tetragonal AgMg2AlSe4 (space group I-42m) by r2SCAN+rVV10 → crystallographic density D_x 4.12 g/cm3, formation energy ΔE_cp relative to the most competing phases 10 meV per atom, cohesive energy (E_coh) 3.75 eV/atom
TiV3Pd8 (space group Pmmm) by r²SCAN → mean atomic volume 14.6 Å^3/atom